At the r2SCAN+rVV10 level, P63/mmc BN(0001) on R-3c TeO3(0001) shows an ideal work of separation of 0.275 J/m2, a shortest distance across the interface of 1.70 Å and an interfacial dipole energy of -2.20 eV.
At the r2SCAN+rVV10 with HSE06 band edges level, LuTaO4(010) grown on Nb2O5(111) shows a barrier height for holes going from LuTaO4 to Nb2O5 of 0.0469 eV and a barrier height for electrons going from Nb2O5 to LuTaO4 of 1.65 eV.